First-principles data

reaction Ni(CH2CHCH2)(Cp)* → Ni(CH2CCH2)(Cp)* + H* on Ni-terminated δ-Ni2Si(100) (axes b < a < c) precovered with 22.9 Ni per nm², 1.05 nm² cell by rev-vdW-DF2 (remark: this method missed its lab check on clean surfaces' barriers; the program warned about an electronic state) -> apparent activation barrier, referenced to the gas-phase reactant -2.92 eV, transition-state energy relative to that on the clean surface, both referenced to the gas phase -1.17 eV
a 2-atom Ta cluster on monolayer MoSe2, unreacted with the surface by rev-vdW-DF2 (remark: the same calculation in r2SCAN+rVV10 missed its lab check; rests on an intact structure that is metastable against reacting with the surface; the flat form isn't level) -> energy of the heaped or upright form relative to the flat-lying form 1.04 eV
non-crystalline In–Ga–Zn oxide with [In]:[Ga]:[Zn] = 3:2:1, H atom (neighbours Ga at 1.73 Å (which has 5 O), Ga at 1.92 Å (4 O); nearest O at 2.37 and 2.50 Å) at interstitial H (charge -1; as H on metal; nearest metals Ga at 1.7 Å, Ga at 1.9 Å, Ga at 2.8 Å, Ga at 2.9 Å and In at 3.3 Å) by LAK on r2SCAN geometries (remark: such values missed their lab check, which had only other elements; a learned potential made the glass; usually not the lowest form at this charge) -> ²H NMR quadrupolar coupling parameter C_Q 0.065 MHz, quadrupolar asymmetry 0.06
shorted capacitor of polar (Pca21) ZrO2 (001) on Ti-ended TiN(111) and under Mo(110), 8 cation planes thick, rock-salt TiN and bcc Mo strained to fit the film, abrupt single-domain model, polarization counted from cubic fluorite by spin-polarized r2SCAN+rVV10 on geometries relaxed without spin (remark: not checked against measurements) -> energy difference between polarization states (up minus down) -0.69 J/m^2
ditungsten nitride (No. 141), freestanding nanowire (growth direction [100], diameter 0.8 nm), 18 atoms per repeat, as W12N6, 300 K, current along the wire by PBEsol + non-self-consistent spin-orbit coupling on rescaled r2SCAN geometries (remark: not checked against measurements; partly reconstructed from the ideal cut) -> Sharvin conductance at a Fermi-level offset of -0.2 eV 5.25 G₀, Sharvin conductance at a Fermi-level offset of -0.1 eV 5.50 G₀, Sharvin conductance at a Fermi-level offset of +0.1 eV 4.70 G₀, Sharvin conductance at a Fermi-level offset of +0.2 eV 3.90 G₀
reaction Hf(CH3O)(MeCp)2(CH3)* → Hf(CH3O)(MeCp)(CH3)* + (MeCp)* on Hf/N-terminated HfN(100) by RPBE//rev-vdW-DF2 (remark: this method puts whole depositions too far uphill) -> reaction energy with each species adsorbed separately -0.95 eV
clean GaAs(001)-c(4×4)β, strained by +3.0% in its plane, neutral In atom on Ga's site, 1.35 nm² cell by r2SCAN+rVV10 -> bond length averaged over all bonds from a third-atomic-layer In atom to the host lattice 2.68 angstrom, d̄_In-host, fifth atomic layer 2.62 angstrom, mean length of the In atom's bonds to the host (in the seventh atomic layer) 2.62 Å, mean In–host bond length in the ninth atomic layer 2.62 angstrom
adsorbate-free Rh(111), Zn atom (bonded to 3 Rh of the surface) of the adsorbed product of the step ZnEt* → Zn* + Et* (earlier: ZnEt2 dissociates at its bond to Et), coverage 1.01 per nm² by RPBE ΔSCF on r2SCAN+rVV10 geometries (remark: not checked against measurements; the product may have lower forms) -> work-function-corrected Zn 2p3/2 core-level shift relative to Zn bonded to 2 C in gaseous ZnEt2 (adsorbate-free surface Φ added) -2.26 eV
zinc-blende gallium monoarsenide, complex formed by a gallium vacancy defect and substitutional silicon on the gallium site (VGa–SiGa), charge 0, spin 1, about C1 symmetry, nucleus: As with 1 Si at 2.36 Å and 2 Ga at 2.46 to 2.48 Å, 3.9 Å from the atom with the most spin by r2SCAN on HSE06 geometries (remark: the ground state is unsure; the sign means little, as η is near 1) -> ⁷⁵As nuclear quadrupole coupling constant 70.5 MHz
bare AlN(11-20), reaction Sc (adatom) + Al (top layer) → Sc (top layer) + Al (adatom) (an adatom's exchange into the top layer), 1.07 nm² cell by r2SCAN+rVV10 (remark: not checked against measurements) -> reaction energy ΔE -1.24 eV
adsorbed 5-atom Co cluster on the clean hexagonal La2O3 (0001) facet, unreacted with the surface by DFT-PBEsol (remark: the same calculation in r2SCAN+rVV10 missed its lab check) -> energy of the heaped or upright form relative to the flat-lying form -0.30 eV
a-InGaO (In:Ga = 3:1), O atom (of those within 4 Å) whose 1s level changes most at an O vacancy (charge 0) by LAK with a full core hole on r2SCAN geometries (remark: such values missed their lab check; a learned potential made the glass; some sites may ionize in a larger cell; some sites aren't minima in HSE06; some sites include a lasting rearrangement of the glass) -> change in centroid energy of an atom's O K-edge absorption on introducing the defect, average of 28 sites -0.05 eV, shift of the intensity-weighted mean energy of the oxygen K-edge absorption from the same atom's defect-free value, minimum over 28 sites -0.45 eV, O K-edge XAS center-of-mass shift relative to the same atom with no defect (top of the range over 28 sites) 0.36 eV, 1σ dispersion of the change in X-ray absorption centroid position at the oxygen K edge over 28 sites 0.16 eV, site-averaged oxygen K-edge X-ray absorption centroid shift (10 sites bonded to 2 indium and 1 gallium atoms, each referenced to the same atom without the defect) -0.05 eV, site-averaged oxygen K-edge X-ray absorption centroid shift (3 sites bonded to 2 indium and 2 gallium atoms, each referenced to the same atom without the defect) -0.09 eV